Computed values

compound	symmetry	system	method	remark	energy relative to the ordered P63mc structure [meV/atom]
trigonal antimony selenide bromide (SbSeBr)	P3m1, #156	P3m1 order with 38% unlike pairs	r2SCAN+D3(BJ)	-	3.637
Ga2TeS	P-6m2	P3m1 order with 0% unlike pairs	MS-B86bl	doubtful: it includes the strain energy of another functional's geometry	-0.009
trigonal AsHfSbTi	P3m1, #156	P3m1 order with 38% unlike pairs	rev-vdW-DF2	doubtful: it includes the strain energy of another functional's geometry	-111.7
orthorhombic ordered GaSb0.25As0.75	Cmc21, #36	-	PBEsol+D3(BJ)	doubtful: it includes the strain energy of another functional's geometry	2.548
SrCaNI	P-6m2	P3m1 order with 100% unlike pairs	PET-OMat-S (machine-learned potential)	-	0.374
Ga2TeSe	P-6m2	-	HSE06+D3	-	-0.122